DFT results

r²SCAN+rVV10 predicts that plumbous oxide (space group Pmn2₁) (remark: doubtful: two programs disagree under rev-vdW-DF2) has an average nearest-neighbor distance at the 3-coordinate Pb site of 2.328 Å.